{"compound": "NbSF2", "space_group": "P4/mmm", "method": "SCAN", "electronic density of states near the Fermi level (within about 0.2 eV) [states/eV per atom]": 0.501, "average vF [10⁵ m/s]": 4.719}
{"compound": "hexagonal BN2Sb", "space_group": "P-6m2", "method": "rVV10", "electronic density of states near the Fermi level (within about 0.2 eV) [states/eV per atom]": 0.423}
{"compound": "rhombohedral Al2CoTi", "space_group": "R3m", "method": "PBEsol", "electronic density of states near the Fermi level (within about 0.2 eV) [states/eV per atom]": 0.978, "average vF [10⁵ m/s]": 2.191, "ħω_p (directional average) [eV]": 3.613, "ħω_p,ab [eV]": 3.811, "c-axis unscreened plasma energy [eV]": 3.180, "orientationally averaged ρλ figure of merit [10⁻¹⁶ Ω m²]": 11.31}
{"compound": "orthorhombic NbSi4TaTi2", "space_group": "Pmmm", "system": "biaxially strained by +1.6% in the (010) plane, cell otherwise fixed", "method": "PBE", "electronic density of states near the Fermi level (within about 0.2 eV) [states/eV per atom]": 0.557, "energy difference ΔE with respect to the unstrained lattice [meV atom⁻¹]": 9.628, "direction-averaged in-plane stress σip (positive for tension) [GPa]": 6.298}
{"compound": "tetragonal La2O4Pt", "space_group": "I4/mmm", "system": "at 2 gigapascals", "method": "revPBE", "remark": "doubtful", "electronic density of states near the Fermi level (within about 0.2 eV) [states/eV per atom]": 0.311}
{"compound": "Zn2Sb", "space_group": "P4/nmm", "method": "PBE", "electronic density of states near the Fermi level (within about 0.2 eV) [states/eV per atom]": 0.351}
{"compound": "Hf3TiAl2C2", "space_group": "P3m1", "system": "+0.75% biaxial strain in the (10-10) plane", "method": "PBEsol", "electronic density of states near the Fermi level (within about 0.2 eV) [states/eV per atom]": 0.320, "energy difference ΔE with respect to the unstrained lattice [meV atom⁻¹]": 1.595, "direction-averaged in-plane stress σip (positive for tension) [GPa]": 2.333}
{"compound": "Heusler Au2InLu", "method": "PBEsol", "electronic density of states near the Fermi level (within about 0.2 eV) [states/eV per atom]": 0.397, "average vF [10⁵ m/s]": 9.068}
{"compound": "rhombohedral BiLiSe3", "space_group": "R-3c", "method": "PBEsol", "electronic density of states near the Fermi level (within about 0.2 eV) [states/eV per atom]": 0.522}
{"compound": "bcc iron", "method": "r2SCAN", "electronic density of states near the Fermi level (within about 0.2 eV) [states/eV per atom]": 0.751, "average vF [10⁵ m/s]": 4.435, "spin polarisation near the Fermi level [%]": -67.49, "largest atomic spin magnetic moment [Bohr magnetons]": 2.715, "experimental value": "ordered moment 2.2 μB (bcc, for Fe, 0 K, neutron diffraction)"}
{"compound": "Li2AsCl", "space_group": "P-6m2", "system": "at 2 GPa", "method": "PBEsol", "remark": "doubtful", "electronic density of states near the Fermi level (within about 0.2 eV) [states/eV per atom]": 0.089}
{"compound": "monoclinic HfTe4V", "space_group": "P2/m", "method": "WC", "electronic density of states near the Fermi level (within about 0.2 eV) [states/eV per atom]": 0.545, "spin polarisation near the Fermi level [%]": 63.06, "largest atomic spin magnetic moment [Bohr magnetons]": 1.455}
{"compound": "purple plague (AuAl2)", "space_group": "Fm-3m", "system": "+1.6% uniaxial strain along [001], other dimensions held", "method": "PBE", "electronic density of states near the Fermi level (within about 0.2 eV) [states/eV per atom]": 0.310, "average vF [10⁵ m/s]": 10.81, "energy difference ΔE with respect to the unstrained lattice [meV atom⁻¹]": 1.858, "stress along the uniaxial loading direction (positive for tension) [GPa]": 2.025}
{"compound": "CrMnSi2", "space_group": "Pmn21", "method": "PBEsol", "electronic density of states near the Fermi level (within about 0.2 eV) [states/eV per atom]": 0.738, "spin polarisation near the Fermi level [%]": 67.04, "largest atomic spin magnetic moment [Bohr magnetons]": 0.991}
{"compound": "cubic InPd", "space_group": "Pm-3m", "method": "PBEsol", "electronic density of states near the Fermi level (within about 0.2 eV) [states/eV per atom]": 0.348, "average vF [10⁵ m/s]": 10.02, "VRH shear modulus G [GPa]": 33.36, "E_Hill [GPa]": 92.59, "elastic constant C11 [GPa]": 157.2, "elastic constant C12 [GPa]": 127.7}
{"compound": "Si5Ge3Sn2", "space_group": "R3m", "method": "r2SCAN", "electronic density of states near the Fermi level (within about 0.2 eV) [states/eV per atom]": 0.048}